Calculated properties

| compound | space group | system | method | ionization energy [eV] |
|---|---|---|---|---|
| ZnPbF6(10-10) | R-3, rhombohedral | 4.6 Å thick | HSE06 | 9.8 |